Computed values

SSe2Te2Zn5 in No. 160 | AM05 | electron band mass 0.11 m₀